DFT results

(101) face of α-cristobalite (SiO2) bearing 4.9 single silanols (≡Si–OH) per square nanometre, reaction O-Ta(NMe2)4* → O-Ta(NMe2)2(NMeCH2)* + HNMe2 (hydrogen transfer between ligands; following O-H* + Ta(NMe2)5 → O-Ta(NMe2)4* + HNMe2; the grafted Ta is bonded to one O of the surface), periodic cell with a 1.63 nm² cross section; RPBE//r2SCAN+rVV10 (remark: not checked against measurements; a lower path may exist); barrier height ΔE‡: 1.44 eV; activation barrier for the reverse reaction, starting from the adsorbed products: 0.79 eV
bare Si(001)-(2×1) surface, biaxial strain +1.5%, reaction Bi (second layer) + Si (top layer) → Bi (top layer) + Si (second layer) (direct exchange between the top two layers; the two bonded atoms swap places directly, with no adatom or vacancy to help), 2.44 nm² slab cell; HSE06-D3(BJ)//r2SCAN+rVV10 (remark: not checked against measurements; a bare dimer is flat rather than buckled in some state; its electronic state is in doubt; on this stretched face a flat dimer may be lower); transition-state energy relative to an intermediate: 0.92 eV; reverse barrier: 2.03 eV
otherwise bare Ge(001)-(2×1), reaction Ga(CH3)2* → GaCH3* + CH3* (decomposition of an adsorbed fragment; the group's CH3 moves to a surface Ge atom that is three or more bonds from its site, and its Ga atom bonds to a surface Ge atom that is two bonds from its site) at the two atoms of one dimer (Ge-Ga(CH3)2 and Ge-CH3), 2.56 nm² slab cell; RPBE//r2SCAN+rVV10 (remark: r2SCAN+rVV10 missed its lab check on barriers; may be too high, as neighbouring dimers tilt alike at a saddle); forward reaction barrier, E_a,fwd: 0.58 eV; reverse barrier: 0.73 eV
a-Hf2Si2O5N2, reaction Si-N + HCl → Si-Cl + H-N of one molecule with one Si-N bond, one reaction site chosen for its low-lying saddle point, scissile bond 1.75 Å, target Si with a first shell of 2 O and 2 N, leaving N shared by 3 Si at 110° and 120° to the scissile bond; rev-vdW-DF2 on r2SCAN+rVV10 geometries (remark: barely checked against measurements; a learned potential made the glass; other bonds change too; probably about 0.2 eV too low, to judge by coupled cluster on molecules; the search is unsure in glasses with a metal; includes the molecule's move from another atom, where it may react more easily; the attacked bond doesn't fully break; a higher saddle may lie on the way); barrier to reaction from the molecule's energetically most favourable state beside the bond: 0.42 eV
otherwise bare Ge(001)-(2×1), reaction F* + H* → HF(g) (recombinative desorption) at facing atoms of two dimer rows (Ge-F and Sn-H), 2.56 nm² slab cell; HSE06-D3(BJ)//r2SCAN+rVV10 (remark: r2SCAN+rVV10 missed its lab check on barriers); forward reaction barrier, E_a,fwd: 1.51 eV; E_a,rev (from adsorbed products): 1.07 eV
(0001)-oriented beta-Si3N4 with surface concentrations of 6.0 NH2/nm2 and 6.0 NH/nm2, reaction N-H* + InCl3 → N-InCl2* + HCl (first ligand exchange), periodic cell with a 1.50 nm² cross section; r2SCAN+rVV10 (remark: this method missed its lab check on barriers); ΔE‡ relative to the adsorbed reactants: 0.80 eV; E_TS relative to the separated reactants: -1.23 eV; reverse activation energy from an intermediate: 0.33 eV; overall barrier for reaction and desorption, taken as the largest uphill energy difference from any earlier to any later state: 1.85 eV
amorphous Al2O3 (bare surface), etch step CH3F(g) → CH3 (on 1 O) + F (on 1 Al), with the surface's O-Al and O-Al formed, and O-Al parted (CH3F breaking its C-F bond), periodic slab with a lateral area of 1.11 nm²; r2SCAN+rVV10 (remark: not checked against measurements; one patch of a glass that a learned potential made); reaction barrier measured from the adsorbed initial state: 1.19 eV; barrier height relative to the separated reactants: 0.24 eV; reverse barrier: 2.35 eV
ScF3(100) at its sixfold site, ligand transfer F* + BCl3 → Cl* + BFCl2, which hands Cl to a top Sc atom (originally bonded to 6 F), 1.62 nm² cell; ωB97M-V//r2SCAN+rVV10 (remark: r2SCAN+rVV10 missed its lab check on barriers); reaction barrier with respect to the adsorbed reactant: 0.29 eV; TS energy relative to separated reactants: -1.00 eV; reverse activation barrier relative to the adsorbed products: 1.01 eV; effective barrier including desorption, defined as the largest rise from any state to a later state: 1.39 eV
α-AlF3 (11-20), ligand transfer F* + AlCl(CH3)2 → CH3* + AlFCl(CH3), which hands CH3 to a top Al atom (originally bonded to 5 F), lateral cell area of 1.39 nm²; rev-vdW-DF2//r2SCAN+rVV10 (remark: r2SCAN+rVV10 missed its lab check on barriers; a higher saddle may lie on the way; a lower path may exist); reaction barrier with respect to the adsorbed reactant: 0.42 eV; TS energy relative to separated reactants: -1.58 eV; reverse activation barrier relative to the adsorbed products: 0.61 eV
hydroxylated monoclinic-phase HfO2(001) at 7.6 bridging OH per nm², reaction O-H* + (O)2SiCl2* → (O)3SiCl* + HCl (later ligand exchange; following O-H* + SiCl4 → O-SiCl3* + HCl and then O-H* + O-SiCl3* → (O)2SiCl2* + HCl; the grafted Si is bonded to three O of the surface), periodic cell with a 1.06 nm² cross section; rev-vdW-DF2//r2SCAN+rVV10 (remark: r2SCAN+rVV10 missed its lab check on barriers; the products lie above the transition state; the saddle covers only part of the step; the saddle may be that of another motion); barrier height ΔE‡: 1.33 eV; overall barrier for reaction and desorption, taken as the largest uphill energy difference from any earlier to any later state: 2.00 eV
clean TiN(100), reaction InMe2* → InMe* + Me* (further dissociation; following InMe3 → InMe2* + Me*; the grafted In is bonded to one N of the surface), 1.16 nm² slab cell; r2SCAN+rVV10 (remark: not checked against measurements; its electronic state is in doubt; the reference surface relaxed to a lower form); forward reaction barrier, E_a,fwd: 0.13 eV; reverse barrier: 0.04 eV
amorphous CaMgSi2O6, reaction Si-O + NH3 → Si-NH2 + H-O of one molecule with one Si-O bond, at one 1.62 Å bond picked for a low transition state, with the attacked Si bonded to 4 O, and the leaving O to 1 Si, 2 Mg and 1 Ca at angles of 77°, 96° and 147° to the bond; r2SCAN+rVV10 (remark: barely checked against measurements; a learned potential made the glass; other bonds change too; probably about 0.2 eV too low, to judge by coupled cluster on molecules; the search is unsure in glasses with a metal; the highest of 3 saddles; includes the molecule's move from another atom, where it may react more easily; the attacked bond doesn't fully break); barrier to reaction from the molecule's energetically most favourable state beside the bond: 1.55 eV
bare MgO(100), ligand transfer O* + NbCl5 → O-NbCl4* + Cl*, which hands Cl to a top Mg atom (originally bonded to 5 O), 1.41 nm² cell; HSE06-D3(BJ)//r2SCAN+rVV10 (remark: not checked against measurements; a higher saddle may lie on the way; the ligand ends on another atom; the saddle may be that of another motion); reaction barrier with respect to the adsorbed reactant: 1.43 eV; TS energy relative to separated reactants: -1.75 eV; reverse barrier: 0.21 eV
a-HfAl2O5, reaction Hf-O + H2 → Hf-H + H-O of one molecule with one Hf-O bond, site: one bond selected for low TS energy, length: 2.09 Å, attacked Hf neighbours: 6 O, leaving O neighbours: 2 Al + 1 Hf, angles to the bond at O: 99°, 111°; PBE0-D3(BJ) on r2SCAN+rVV10 geometries (remark: barely checked against measurements; a learned potential made the glass; other bonds change too; probably about 0.2 eV too low, to judge by coupled cluster on molecules; the search is unsure in glasses with a metal; includes the molecule's move from another atom, where it may react more easily; the attacked bond doesn't fully break); barrier to reaction from the molecule's energetically most favourable state beside the bond: 0.54 eV
clean (11-20) surface of 4H-SiC, etch step Cl2(g) → 2 Cl (each on 1 Si) (Cl2 breaking its Cl-Cl bond), lateral cell area of 1.07 nm²; RPBE//r2SCAN+rVV10 (remark: not checked against measurements; a spin crossing wasn't calculated; the path was followed in a higher electronic state; the saddle may be that of another motion); reaction barrier with respect to the adsorbed reactant: 0.05 eV; TS energy relative to separated reactants: -0.13 eV; reverse barrier: 3.03 eV
fluorinated wurtzite ZnO(10-10) with 11.9 F/nm², ligand transfer F* + CF3COOH → CF3COO* + HF, which hands CF3COO to a top Zn atom (originally bonded to 4 F and 1 O), lateral cell area of 1.34 nm²; ωB97M-V//r2SCAN+rVV10 (remark: r2SCAN+rVV10 missed its lab check on barriers; a lower path may exist; the barrier may be largely the molecule's release from another site; the saddle may be that of another motion; the surface is metastable, as it has a lower form); reaction barrier with respect to the adsorbed reactant: 0.70 eV; TS energy relative to separated reactants: -0.29 eV; reverse activation barrier relative to the adsorbed products: 0.26 eV
InN (000-1) face covered with adsorbed hydrogen, reaction Al(CH3)3(g) + H* → Al(CH3)2* + CH4(g) (exchange with a surface group; the molecule's C atom bonds to the surface group's H atom, and the rest of the molecule stays on the surface) at a surface N atom, 0.75 ML H coverage, 1.30 nm² surface cell; RPBE//r2SCAN+rVV10 (remark: not checked against measurements); activation energy with respect to the adsorbed reactant: 1.36 eV; transition state energy with respect to the isolated reactants: 0.29 eV; E_a,rev (from adsorbed products): 0.76 eV
hydroxylated β-Ga2O3(010) with 5.8 terminal and 5.8 bridging OH/nm², reaction OH* + AcOH → OAc* + H2O (surface group's replacement), 1.37 nm² slab cell; HSE06-D3(BJ)//r2SCAN+rVV10 (remark: not checked against measurements); activation energy with respect to the adsorbed reactant: 0.00 eV; transition state energy with respect to the isolated reactants: -1.23 eV; E_a,rev (from adsorbed products): 0.01 eV; energetic span of the reaction path, desorption included (largest rise from any state to a later one): 0.64 eV
H-saturated Si(100)-2×1 (two H per dimer, one on each Si), reaction Si-H* + AlMe3 → Si-Me* + AlHMe2 (ligand's swap with surface hydrogen), periodic cell with a 1.18 nm² cross section; HSE06-D3(BJ)//r2SCAN+rVV10 (remark: not checked against measurements); ΔE‡ relative to the adsorbed reactants: 0.92 eV; E_TS relative to the separated reactants: 0.31 eV; activation barrier for the reverse reaction, starting from the adsorbed products: 0.99 eV; overall barrier for reaction and desorption, taken as the largest uphill energy difference from any earlier to any later state: 0.92 eV
amorphous InGaZnO4, reaction Zn-O + CH3OH → Zn-OCH3 + H-O of one molecule with one Zn-O bond, at the bond with the lowest transition state found; PBE0-D3(BJ) on r2SCAN+rVV10 geometries (remark: barely checked against measurements; a learned potential made the glass; probably about 0.2 eV too low, to judge by coupled cluster on molecules; the search is unsure in glasses with a metal; the molecule may have easier ways to react; a higher saddle may lie on the way; includes the molecule's move from another atom, where it may react more easily); barrier to reaction from the molecule's energetically most favourable state beside the bond: 0.02 eV
otherwise clean (110)-oriented InAs surface, reaction In(CH3)2* → InCH3* + CH3* (decomposition of an adsorbed fragment; the group's CH3 moves to a surface In atom that is three or more bonds from its site, and its In atom bonds to a surface In atom that is bonded to its site) at two bonded surface atoms (In-CH3 and As-In(CH3)2), 1.57 nm² slab cell; r2SCAN+rVV10 (remark: this method missed its lab check on barriers); forward reaction barrier, E_a,fwd: 0.62 eV; reverse barrier: 0.26 eV
amorphous ZrF4, ligand transfer F* + SiCl2(CH3)2 → Cl* + SiFCl(CH3)2, which hands Cl to a top Zr atom (originally bonded to 6 F), lateral cell area of 1.39 nm²; ωB97M-V//r2SCAN+rVV10 (remark: r2SCAN+rVV10 missed its lab check on barriers; one site of one small amorphous model); reaction barrier with respect to the adsorbed reactant: 0.71 eV; TS energy relative to separated reactants: 0.12 eV; reverse activation barrier relative to the adsorbed products: 1.00 eV; effective barrier including desorption, defined as the largest rise from any state to a later state: 0.71 eV
GaF3(01-12), fivefold site, ligand transfer F* + SiCl4 → Cl* + SiFCl3, which hands Cl to a top Ga atom (originally bonded to 5 F; already with 2 Cl in place of as many F), lateral cell area of 2.01 nm²; HSE06-D3(BJ)//r2SCAN+rVV10 (remark: r2SCAN+rVV10 missed its lab check on barriers; a higher saddle may lie on the way; other bonds change too); activation energy barrier, intermediate as reference: 0.62 eV; TS energy relative to separated reactants: -0.06 eV; reverse activation barrier relative to the adsorbed products: 0.85 eV; effective barrier including desorption, defined as the largest rise from any state to a later state: 0.62 eV
clean GaP(110) surface, etch step *GaBr2 + Br2(g) → *GaBr2-Br + Br (on 1 P), where Br is shared with Ga (Br2 splitting its Br-Br bond; once the site has reacted with 2 Br2), periodic slab with a lateral area of 1.25 nm²; r2SCAN+rVV10 (remark: not checked against measurements; a barrierless path may exist; a higher saddle may lie on the way; a lower path may exist; the molecule first splits at other atoms; the saddle covers only a later part of the step); activation energy relative to the start of the reaction path: 0.25 eV; barrier height relative to the separated reactants: -2.75 eV
H-terminated Si0.5Ge0.5(100)-(2×1) with one H per dimer atom, etch step (*Ge)2(*GeH)SiH + HCl(g) → (*Ge)(*GeH)SiHCl + *GeH (HCl breaking the Si-Ge back bond), attack on the 2.38 Å bond of the Si with pre-reaction bonds to H (1.49 Å) and Ge (2.38, 2.39, 2.45 Å), in a cell of 1.22 nm²; HSE06-D3(BJ)//r2SCAN+rVV10 with a ωB97M-V cluster correction (remark: r2SCAN+rVV10 missed its lab check on barriers; a lower path may exist; one random arrangement of the alloy); reaction barrier measured from the adsorbed initial state: 1.57 eV; barrier height relative to the separated reactants: 1.36 eV; reverse barrier: 1.41 eV; effective activation energy E_a,eff (greatest rise from any state to any later state): 1.57 eV
hydroxylated bixbyite Y2O3(111) surface with a bridging OH density of 3.1 nm⁻², reaction O-H* + O-Y(C5H5)2* → (O)2Y(C5H5)* + CpH (later ligand exchange; following O-H* + YCp3 → O-Y(C5H5)2* + CpH; the grafted Y is bonded to one O and one OH of the surface), 1.94 nm² slab cell; ωB97M-V//r2SCAN+rVV10 (remark: r2SCAN+rVV10 missed its lab check on barriers); forward reaction barrier, E_a,fwd: 2.07 eV; E_a,rev (from adsorbed products): 0.29 eV
GaN(10-10), with one NH2 on each top Ga and one H on each top N, etch step *Ga + *NH2 + HF(g) + NH3(g) → *Ga-F + NH3(g) + NH3(g) (HF turning NH2 into NH3, with NH3 as the proton's relay), 0.99 nm² cell; HSE06-D3(BJ)//r2SCAN+rVV10 (remark: not checked against measurements; a barrierless path may exist; a higher saddle may lie on the way; the saddle covers only a later part of the step); activation energy relative to the start of the reaction path: 0.46 eV; barrier height relative to the separated reactants: -0.99 eV; overall reaction barrier, taken as the greatest climb from any state to a later one on the energy profile including desorption: 0.61 eV
AlN(10-10) slab whose top Al atoms each carry one NH2 and whose top N atoms each carry one H, reaction N-AlEt2* + NH2 → N-AlEt(CH2CH2)* + NH3 (hydrogen abstraction by a radical; following N-H* + AlEt3 → N-AlEt2* + C2H6; the grafted Al is bonded to one N and one NH2 of the surface), periodic cell with a 0.93 nm² cross section; r2SCAN+rVV10 (remark: not checked against measurements); ΔE‡ relative to the adsorbed reactants: 0.31 eV; E_TS relative to the separated reactants: -0.10 eV; activation barrier for the reverse reaction, starting from the adsorbed products: 0.99 eV; overall barrier for reaction and desorption, taken as the largest uphill energy difference from any earlier to any later state: 0.44 eV
otherwise clean GaN(10-10), with one Si atom in the nearest like top site that isn't bonded to the site, reaction NH3(g) + CH3* → NH2* + CH4(g) (exchange with a surface group; the molecule's H atom bonds to the surface group's C atom, and the rest of the molecule stays on the surface) at a surface Ga atom, a neighbouring N bears H, 1.32 nm² cell; rev-vdW-DF2//r2SCAN+rVV10 (remark: not checked against measurements; a barrierless path may exist; its electronic state is in doubt); activation energy with respect to the adsorbed reactant: 1.05 eV; transition state energy with respect to the isolated reactants: -0.81 eV; E_a,rev (from adsorbed products): 0.46 eV
bare monoclinic ZrO2(001), etch step Br2(g) → Br (on 1 O) + Br (on 2 Zr), with the surface's O-Zr and Zr-O formed, and O-Zr and Zr-O parted (Br2 breaking its Br-Br bond), 1.07 nm² cell; RPBE//r2SCAN+rVV10 (remark: not checked against measurements; a higher saddle may lie on the way; the saddle covers only a later part of the step; the saddle may be that of another motion; the surface is metastable, as it has a lower form); activation energy from the initial state: 0.41 eV; TS energy relative to separated reactants: 0.10 eV